Simulation summary

When a Mn-for-Ga substitution in alpha-gallium oxide in R-3c, No. 167 (charge +1, 3 unpaired electrons, no free-carrier scattering, averaged over directions) is calculated with HSE06 (partly with r²SCAN force constants) + T-matrix and Boltzmann transport (remark: the same calculation in r2SCAN missed its lab check on dopants that give free carriers; the defect's scattering is probably a little low; leaves out scattering by the defect's spin or reorientation), the defect concentration for a 10% reduction in lattice thermal conductivity at 300 K is 3.2e+20 cm^-3.

We ran HSE06 (partly with r²SCAN force constants) + T-matrix and Boltzmann transport on a W-for-Si substitution in beta-silicon carbide (neutral, 2 unpaired electrons) (remark: the same calculation in r2SCAN missed its lab check; leaves out scattering by the defect's spin or reorientation; from a small supercell, whose images affect the defect strongly) and found that its defect concentration for a 10% reduction in lattice thermal conductivity at 300 K is 2.3e+18 cm^-3 and its defect concentration for a 50% reduction in lattice thermal conductivity at 300 K is 4.1e+19 cm^-3.

When interstitial Cu in alpha-Al2O3 in R-3c (charge +2, 1 unpaired electron, no free-carrier scattering, averaged over directions) is calculated with HSE06 (partly with r²SCAN force constants) + T-matrix and Boltzmann transport (remark: the same calculation in r2SCAN missed its lab check on dopants that give free carriers; the defect's scattering is probably a little low; leaves out scattering by the defect's spin or reorientation), the defect concentration for a 10% reduction in lattice thermal conductivity at 300 K is 2.2e+19 cm^-3 and the defect concentration for a 50% reduction in lattice thermal conductivity at 300 K is 3.3e+20 cm^-3.